First-principles data

Compound & System & Method & Remark & Transition level above valence band of amorphous InGaZnO4 (0/-1) [eV] \\
\hline
V_O with added N near the a-SiO$_{2}$/a-InGaZnO$_{4}$ interface & 2.2 angstroms inside the InGaZnO$_{4}$ (amorphous) from interface 2 & TASK & one site in one model; the same calculation in HSE06 missed its lab check & 1.33 \\